Calculated properties

InAl7 (R-3m, rhombohedral) | DFT (r2SCAN) | volume: 17.3 Å³/atom
Zr3Si2O10 (C2/m, monoclinic) | DFT (PBEsol) | hole effective mass (harmonic mean over directions): 1.480 m0
WV2MoO10, sheet, +1% biaxial strain in its plane | HSEsol | magnetic moment: 0.14 Bohr magnetons per atom
NbNiAl2 (Fm-3m, cubic), at 4.5 GPa | LDA (VWN) | D(E) averaged from about 0.2 eV below to about 0.2 eV above E_F: 0.969 states/eV per atom | average v_F: 2.880 10⁵ m/s
Na6Cl5I (Cmmm), +1% biaxial strain in the (001) plane | HSE06@PBE | theoretical E_gap: 5.64 eV
Co2Ni2GeSi3 (Pm, monoclinic) | DFT (PBE) | shortest Ni–neighbor distance in the first coordination shell: 2.259 Å | distance from Ni to its farthest first-shell neighbor: 2.825 Å
SnGe9 (Imm2), +1.6% uniaxial strain along [001], other dimensions held | DFT (PBEsol) | D(E) averaged from about 0.2 eV below to about 0.2 eV above E_F: 0.038 states/eV per atom | energy difference ΔE with respect to the unstrained lattice: 1.744 meV per atom | stress along the uniaxial loading direction (positive for tension): 1.648 GPa
yttrium monoaluminate (Imma, orthorhombic) | DFT (LDA) | lowest ω_opt(Γ) (< 0 if imaginary): 123.4 cm⁻¹